Calculated properties

the study of a defect (r²SCAN, against HSE06's band edges) gives an aluminum interstitial in Cu<sub>2</sub>Mg<sub>2</sub>Ca<sub>3</sub>P<sub>4</sub> (P-3m1, trigonal) a defect formation energy at mid-gap under the most favorable growth conditions of 3.91 eV and an interstitial formation energy at mid-gap (elemental reference) of 3.49 eV. the study of a defect (r²SCAN, against HSE06's band edges) predicts that an iridium substitutional on germanium in BeGeAsP (Cc, monoclinic) has a defect formation energy at mid-gap under the most favorable growth conditions of 2.46 eV. the study of a defect (r²SCAN, against HSE06's band edges) gives a silicon substitutional on selenium in Al<sub>2</sub>GeSe (I-42d, tetragonal) a defect formation energy at mid-gap under the most favorable growth conditions of 1.46 eV. the study of a defect (r²SCAN+rVV10, against HSE06's band edges) gives a beryllium interstitial in ZnCu<sub>2</sub>GeTe<sub>3</sub>S (Cm, monoclinic) a defect formation energy at mid-gap under the most favorable growth conditions of 2.62 eV and an interstitial formation energy at mid-gap (elemental reference) of 1.16 eV.